r2SCAN meta-GGA predicts that Mg3ZnSe4 (space group P-43m) (temperature: 300, grain: 1) has a lattice thermal conductivity in its best direction at 300 K by the Boltzmann equation in r2SCAN of 16.21 W/(m K), a mean lattice thermal conductivity with one isotope of each element at 300 K by the Boltzmann equation in r2SCAN of 17.37 W/(m K), a share of the heat-carrying phonons' scattering that is by four-phonon collisions at 300 K by the Boltzmann equation in r2SCAN of 14.9 %, a free path beyond which half of the heat is carried at 300 K by the Boltzmann equation in r2SCAN of 132.5 nm, a lattice thermal conductivity along a at 300 K by the Boltzmann equation in r2SCAN of 16.21 W/(m K) and a lattice thermal conductivity along b at 300 K by the Boltzmann equation in r2SCAN of 16.21 W/(m K).
r2SCAN meta-GGA gives Ag2Au2In (space group C2/c, No. 15) a root-mean-square Fermi velocity of 10.83 10⁵ m/s, a plasma frequency along a of 7.57 eV, a plasma frequency along b of 6.86 eV and a plasma frequency along c of 6.75 eV.
r²SCAN+rVV10 predicts that defect chalcopyrite cobalt thiogallate has an energy of formation of -0.74 eV/atom.
revTPSS predicts that Ta2V3Si (space group P6_3/mmc, No. 194) has a volume of 14.3 Å³/atom.
r2SCAN meta-GGA gives ThHg6 (space group P4/mmm, No. 123) a net moment of 0.00 μB/atom.
r2SCAN meta-GGA predicts that the (101) surface of CaPd2Si (space group Pnma) has a surface energy of 1.11 J/m2.
r2SCAN meta-GGA gives Gd2GeO5 (space group P21/c) a shear modulus of 48 GPa and a Young's modulus of 126 GPa.
PBEsol+DMFT at 600 K with no U on the anions, paramagnetic, at long wavelengths gives iron(II) oxide (space group C2/c, No. 15) a long-wave refractive index by DMFT of 2.08. In experiments on FeO (Fm-3m), the refractive index is 2.32 (at 589 nm, approximate value).